With r²SCAN, we obtain for Mg2RhAl3 [P63/mmc] a bulk modulus B0 of 99 GPa.

Calculations on TaZr2ScC4 [P2/m] with r²SCAN yield a N(EF) of 0.14 per eV per atom.

With r²SCAN, we obtain for Pr3NiGa10 [Pmmm] a N(EF) of 0.25 per eV per atom.

Calculations on In2Ba3As4 [Pnnm] with r2SCAN+rVV10 yield an energy above the ground-state hull of 0.0 meV atom⁻¹, a cohesive energy of 3.77 eV/atom and a density of 5.39 g/cc.

With r²SCAN, we obtain for Sn3Ru2Sr [Cmcm] a maximum ρλ over the transport axes of 23.1 ×10⁻¹⁶ Ω m².

With r2SCAN+U, we obtain for Ba2MgMo4O22Se4 [P1] a ΔE to next VB (same spin) of 0.20 eV and an energy separation between the spin-up and spin-down valence-band maxima of 1.77 eV.

With r²SCAN, we obtain for Pt2PdY4 [R-3m] a N(EF) with SOC of 0.71 per eV per atom.

With r²SCAN, we obtain for Cu9Mg2Pr [P6_3/mmc] a maximum ρλ over the transport axes of 21.8 ×10⁻¹⁶ Ω m².

With r2SCAN with spin–orbit coupling, we obtain for C17H16O2S [P-1] a hole-band spin splitting of 0.00 meV, a coefficient α of the SOC-induced valence-band spin splitting of 0.00 eV Å, a conduction band spin-splitting energy of 0.00 meV and a CB spin-splitting coefficient α of 0.00 eV Å.

With r²SCAN, we obtain for Mn6Mo2P3 [Pmmn] a N(EF) of 0.58 per eV per atom.

Calculations on copper(I) selenide [C2/m] with r2SCAN+rVV10 yield an average interband contribution to Im(ε) in the 800–2500 nm range of 5.3.

Calculations on Ca5P3H [P6_3/mcm] with r²SCAN yield a conduction-band effective mass parallel to the ab plane of 1.9 m_0 and an electron effective mass along [001] of 0.65 m_0.

Calculations on orthorhombic copper(II) tantalate with r2SCAN+U yield an occupation n_3d per Cu atom of 9.2, a barycentre of the filled part of the Cu 3d band referenced to the valence band edge Ev of -3.43 eV, an occupation n_5d per Ta atom of 2.3, a barycentre of the filled part of the Ta 5d band referenced to the valence band edge Ev of -4.03 eV, an occupation n_2p per O atom of 4.9 and a barycentre of the filled part of the O 2p band referenced to the valence band edge Ev of -2.73 eV.

Calculations on AlNaF5 [C2/c] with r²SCAN yield a ΔE to next VB (same spin) of 0.00 eV and an energy separation between the spin-up and spin-down valence-band maxima of 0.21 eV.

With r²SCAN, we obtain for IrY4Ge8 [Pmm2] a ⟨V_Bader⟩(Y) of 15.7 Å³, a ⟨V_Bader⟩(Ir) of 22.8 Å³ and a ⟨V_Bader⟩(Ge) of 23.2 Å³.

With r²SCAN, we obtain for Al3Ga3La2 [Pm] an enthalpy of formation of -0.57 eV/atom.

With r²SCAN, we obtain for NaHf2(AsO4)3 [R-3c] an energy above the ground-state hull of 0.0 meV atom⁻¹, a cohesive energy of 5.43 eV/atom, a density of 4.76 g/cc and an energy of formation including the spin-orbit interaction of -2.290 eV/atom.

Calculations on GaPdSr [Pbcm] with r²SCAN yield a maximum ρλ over the transport axes of 70.0 ×10⁻¹⁶ Ω m².

With r2SCAN+rVV10, we obtain for BaAu2SnSe3S [P1] an energy above the ground-state hull of 27 meV atom⁻¹, a cohesive energy of 3.88 eV/atom, a density of 6.79 g/cc and an energy of formation including the spin-orbit interaction of -0.804 eV/atom.

Calculations on LaIrSn2 [Cmcm] with r²SCAN yield a lanthanum 5d density of states at the Fermi energy per eV per lanthanum atom of 0.35, a lanthanum 4f density of states at the Fermi energy per eV per lanthanum atom of 0.073, an iridium 5d density of states at the Fermi energy per eV per iridium atom of 0.31, a tin 5s density of states at the Fermi energy per eV per tin atom of 0.049 and a tin 5p density of states at the Fermi energy per eV per tin atom of 0.19.

Calculations on EuBa2O3Br [P4/nmm] with r2SCAN shifted to the HSE06 gap yield an ordinary refractive index at 589 nm of 1.87 and a refractive index n in the crystallographic c direction at λ = 589 nm of 1.85.

Calculations on Sr2VO4Cl [Pbcm] with r²SCAN yield an energy separation between the two highest valence bands of 0.00 eV.

Calculations on BaYF5 [P21/m] with r²SCAN yield an effective mass of electrons along the crystallographic b axis of 0.67 m_0, an effective mass mn* for electrons 3° away from the c axis of 0.69 m_0 and an effective electron mass at 3° to the a* axis of 0.70 m_0.

With r²SCAN, we obtain for Cs4UO2(CO3)3 [C2/c] a volume per atom of 19.0 Å^3/atom.

Calculations on RhVNb2 [Ama2] with r²SCAN yield a bulk modulus B0 of 216 GPa.

With r2SCAN+U, we obtain for CrK2FrO4 [I-42m] a me* of 2.70 m_0.

With r²SCAN, we obtain for potassium strontium hexanitrocuprate(II) [Fmmm] a slope of Eg versus pressure of -31.0 meV/GPa, a computed volume deformation potential of the band gap aV of 1.07 eV, a computed hydrostatic deformation potential of the lowest direct gap (dE/d ln V) of 0.98 eV, a logarithmic volume derivative of the magnetic moment of 0.00 and a bulk modulus (K) of 34.6 GPa.

Calculations on RhNi4Hf [F-43m] with r²SCAN yield a bandgap calculated with spin–orbit coupling (SOC) of 0.00 eV.

With r²SCAN, we obtain for Cd2AgK3F9 [P-3m1] a mean Bader effective charge QB of K of 0.92 e, a mean Bader effective charge QB of Ag of 1.22 e, a mean Bader effective charge QB of Cd of 1.50 e and a mean Bader effective charge QB of F of -0.77 e.

With r²SCAN, we obtain for Sc4Y2Si3O2 [I4/mmm] a G of 69.0 GPa, a Young's modulus E of 170 GPa, a Poisson coefficient of 0.23, a density of 3.84 g/cc, a bulk modulus (K) of 103 GPa and a universal anisotropic index of 0.20.

With r²SCAN, we obtain for TaCu5Au4 [P4/mmm] a ⟨V_Bader⟩(Ta) of 15.0 Å³, a ⟨V_Bader⟩(Cu) of 11.4 Å³ and a ⟨V_Bader⟩(Au) of 18.3 Å³.

Calculations on Pb5Ag2Cl12 [C2/m] with r2SCAN+rVV10 yield a ⟨V_Bader⟩(Ag) of 18.9 Å³, a ⟨V_Bader⟩(Pb) of 24.3 Å³ and a ⟨V_Bader⟩(Cl) of 30.2 Å³.